Simulation summary

## CrGeSe4 (#12)
r2SCAN+rVV10 results
band center ε_4p − E_F of occupied Se states: -2.49 eV

## LaPdAuZn (R3m)
r²SCAN results
hyperbolic bandwidth: 0.00 eV
mean interband ε″ (800–2500 nm): 33

## C6H4CdNO5P (#14)
r2SCAN+rVV10 results
nearest-neighbour bond length d(Cd–O): 2.21 Å

## MgPaBr6 (C2/m)
r2SCAN+rVV10 results
magnitude of m_s(Pa) with SOC: 0.89 μ_B
total spin magnetic moment with spin-orbit coupling: 0.93 μB per formula unit

## vacancy-ordered double perovskite Cs2PdBr6 (Fm-3m)
r2SCAN+rVV10 results
E_hull: 0.0 meV/atom
E_coh: 2.85 eV atom⁻¹
density: 4.81 g/cm³

## HgPF6I (#1)
r2SCAN+rVV10 results
effective hole mass for density of states calculations: 7.2 mₑ
VB effective density of states at 300 K: 4.9e+20 cm^-3
valence-band separation E_v1 − E_v2: 0.56 eV

## FePd2Pt5 (I4/mmm)
r²SCAN results
C11: 298 GPa
C12: 219 GPa
C13: 190 GPa
C33: 295 GPa
C44: 104 GPa
C66: 114 GPa

## Mo3W6Nb (#11)
r²SCAN results
nearest-neighbour bond length d(W–Mo): 2.71 Å
W–W nearest-neighbor distance: 2.71 Å
nearest-neighbour bond length d(Nb–W): 2.76 Å